compound & system & method & remark & WF [eV] \\
\hline
NbCr$_{2}$Se$_{6}$ & neutral Se vacancy (next to 2 Cr and 1 Nb) in a sheet, calculated in a cell of 27 atoms & GGA-PBEsol & doubtful: the result may have an error that comes from the set-up or the analysis & 5.08 \\